Simulation summary

PBEsol+SOC run on AgSbTe2 in P4/mmm (remark: doubtful) finished: density of electronic states g(E) within roughly 0.2 eV on either side of the Fermi level = 0.455 states/eV per atom, ⟨vF⟩ = 5.022 10⁵ m/s
PBE run on ScLuO₃ in P3m1, biaxial ε∥ = +2.4%, (0001) plane finished: lattice constant a = 3.568 angstrom, unit-cell parameter c = 5.560 angstrom, density = 7.258 g/cc, mean NN distance = 2.173 angstrom, d_min(Sc–first shell) = 2.081 angstrom, d_max from Sc to its first coordination shell = 2.101 angstrom
PET-OMat-S (machine-learned potential) run on HfTiNbRuN₄ in P2/m finished: atomic volume = 11 Å^3/atom
LDA run on CoAg in Pm-3m finished: density of electronic states g(E) within roughly 0.2 eV on either side of the Fermi level = 1.290 states/eV per atom, ⟨vF⟩ = 2.712 10⁵ m/s, spin polarisation in the vicinity of the Fermi level = -77.08 %, maximum site-projected spin moment = 1.680 Bohr magnetons
PBEsol+U run on Cs₃CuF₅ in P4/mbm finished: maximum site-projected spin moment = 0.709 Bohr magnetons
MACE-MPA-0 (machine-learned potential) run on Sn2GeSi5 in Cm, +2% uniaxial strain along [100], other dimensions held finished: strain energy per atom = 3.307 meV/atom, σ_uniaxial (tensile > 0) = 2.167 GPa
PBEsol run on Ge₂S₃Se, nanosheet finished: ΔHf = -0.2 eV/atom
PBE run on Na₁₂Au₂CuAgO₈ in Amm2, biaxial ε∥ = -3%, (001) plane finished: d_max from O to its first coordination shell = 2.491 angstrom, strain component in the direction normal to (001) = 1.454 %